Computed values

| Crystal | Symmetry | Case | Functional | Remark | Net spin moment of the cell [μB] | Largest spin moment on one atom [μB] |
|---|---|---|---|---|---|---|
| FePO4 | C2221 | Mn substituting for Fe, 1 in 4 | r2SCAN | not the ground state | 19 | 3.932 |
| K3TcC4N4O2 | P-1 | neutral K vacancy (4-fold site), 28-atom cell | r2SCAN+D3(BJ) | - | 1 | 0.256 |
| ReW₂NbSe₈ | Imm2, #44 | neutral Re on the Se site (site 1 of 4), 24-site supercell | OFR2 | - | 2.998 | 2.271 |
| iodine | Cmcm | Te_{I} (site 2 of 2), 1 in every 32 substituted | rVV10 | doubtful: it relaxed to a cell whose proportions differ from the given one's by over 8% | 0.984 | 0.316 |